DFT results

1. amorphous In-Ga-Zn oxide (In:Ga:Zn = 5:1:6), In atom (neighbours O at 2.06, 2.10, 2.20 and 2.28 Å; H at 1.80 Å; nearest metal Zn at 2.97 Å; 1.8 Å from the defect) at an O vacancy holding one H (charge +1; as H on metal; the missing O was bonded to 2 In and 2 Zn; nearest metals Zn at 2.0 Å, In at 2.3 Å, Zn at 2.4 Å, In at 2.5 Å and Zn at 2.9 Å): DFT-r2SCAN (remark: such values missed their lab check, which had only other elements; a learned potential made the glass) indium-115 quadrupolar coupling C_Q -221 MHz, electric field gradient asymmetry parameter 0.41
2. In-Ga-Zn oxide (amorphous, 4:1:1 metal atomic ratio), In atom (bonded to 4 O and 1 H; to 5 O without the defect; 2.16 Å from the defect) at an O vacancy holding two H (charge +2; as one H on metal and a hydroxyl; the missing O was bonded to 4 In; nearest metals In at 2.1 Å, In at 2.2 Å, In at 2.3 Å, In at 2.7 Å and In at 3.6 Å): DFT-r2SCAN (remark: such values missed their lab check, which had only other elements; a learned potential made the glass; includes a lasting rearrangement of the glass) indium-115 quadrupolar coupling C_Q 258 MHz, electric field gradient asymmetry parameter 0.55
3. a-InGaZnO4 obtained at a quenching rate of 270 K ps⁻¹, In atom (with a share of the trapped electrons; neighbours O at 2.15, 2.20, 2.20, 2.21 and 2.56 Å; nearest metal In at 2.80 Å; 4.25 Å from the defect) at interstitial H (charge -1; as a hydroxyl; nearest metals Ga at 2.3 Å, Ga at 2.8 Å, In at 3.3 Å, In at 3.3 Å and In at 3.6 Å): HSE06 on r2SCAN geometries (remark: such values missed their lab check, which had only other elements; a learned potential made the glass; metals trap two of the electrons, and in HSE06 such forms are almost never as stable as charge +1; the sign means little, as η is near 1) indium-115 quadrupolar coupling C_Q -114 MHz, electric field gradient asymmetry parameter 0.94
4. amorphous In-Ga-Zn oxide (In:Ga:Zn = 10:1:1), In atom (bonded to 6 O at 2.08 to 2.30 Å), defect-free, quenched sample 4: r2SCAN with semicore states (remark: such values missed their lab check, which had only other elements; a learned potential made the glass; the sign means little, as η is near 1) indium-115 quadrupolar coupling C_Q 140 MHz
5. In-Ga-Zn oxide (amorphous, 4:2:3 metal atomic ratio), In atom (with a share of the trapped electrons; neighbours O at 2.17, 2.25, 2.28 and 2.53 Å; nearest metal In at 3.10 Å; 3.25 Å from the defect) at an O vacancy (charge 0; the missing O was bonded to 2 In and 2 Zn; nearest metals In at 2.1 Å, Zn at 2.1 Å, Zn at 2.6 Å, In at 3.2 Å and In at 3.5 Å): HSE06 on r2SCAN geometries (remark: such values missed their lab check, which had only other elements; a learned potential made the glass; it may ionize in a larger cell; includes a lasting rearrangement of the glass) indium-115 quadrupolar coupling C_Q -293 MHz, electric field gradient asymmetry parameter 0.48
6. amorphous indium-zinc oxide (5:1 In:Zn), In atom (bonded to 5 O at 2.05 to 2.23 Å) (the lower in coupling of 2 such), defect-free, quenched sample 2: r2SCAN with semicore states (remark: such values missed their lab check, which had only other elements; a learned potential made the glass) indium-115 quadrupolar coupling C_Q 194 MHz
7. In-Ga-Zn oxide (amorphous, 3:1:2 metal atomic ratio), In atom (bonded to 6 O; 2.66 Å from the defect) at an O vacancy (charge 0; the missing O was bonded to 3 In and 1 Zn; nearest metals Zn at 1.5 Å, In at 2.0 Å, In at 2.4 Å, In at 2.7 Å and In at 3.4 Å): LAK on r2SCAN geometries (remark: such values missed their lab check, which had only other elements; a learned potential made the glass; includes a lasting rearrangement of the glass) indium-115 quadrupolar coupling C_Q 106 MHz
8. amorphous In-Zn oxide (In:Zn = 1:1), In atom (bonded to 5 O; 3.86 Å from the defect) at interstitial H (charge -1; as a hydroxyl; nearest metals In at 2.7 Å, In at 2.7 Å, In at 2.9 Å, In at 3.1 Å and Zn at 3.1 Å): HSE06 on r2SCAN geometries (remark: such values missed their lab check, which had only other elements; a learned potential made the glass; it may ionize in a larger cell; metals trap two of the electrons, and in HSE06 such forms are almost never as stable as charge +1; includes a lasting rearrangement of the glass) indium-115 quadrupolar coupling C_Q 323 MHz